Calculated properties

Compound & Space group & System & Functional & Result \\
\hline
SnSb₄As₃ & R3m & - & DFT (r2SCAN) & spin polarization of the current (negative for minority spin) 0.00 %; smallest principal value of the plasma frequency tensor 3.04 eV; ωp (maximum over directions) 3.38 eV; ρλ product 31.6 10⁻¹⁶ Ω m²; ρλ along the best axis 29.1 10⁻¹⁶ Ω m²; ρλ along the worst axis 38.0 10⁻¹⁶ Ω m² \\
beta-LuBO₃ & - & - & DFT (r2SCAN) & ΔHf -3.32 eV/atom \\
TlSn₂Br₅ & P2₁/c & (010) facet, alternative slab cut & r2SCAN+rVV10 & surface energy σ 0.28 J m⁻² \\
ordered Ge₀.₆₂₅Si₀.₃₇₅S₂ & P1 & - & a fit to the RPA's screening (on r2SCAN's bands) & screening wave vector 1.22 Å⁻¹ \\